Simulation summary

crystal	symmetry	system	functional	remark	mean electron effective mass [m_e]	experiment
KNbO3	P4mm	+5.4% shear strain between [110] and [001]	TPSS	doubtful: the cells may differ in a second way, such as a distortion that only some of them made, so their differences needn't come from the stated change	0.55	-
C$_6$H$_4$Br$_2$S	P2$_1$/c, No. 14	under 0.5 GPa	HSE06+D3	doubtful	3.55	-
wurtzite GaP	-	+3.38% shear, axes [1-100] and [11-20]	DFT (PBEsol)	-	0.33	unstrained GaP (F-43m): electron mass = 0.35 m_e (298 K)
HfSn2SSe5	P3m1	-0.75% uniaxial strain along [1-100]	vdW-DF	doubtful: the differences between the cells may be largely numerical noise or rounding	0.41	-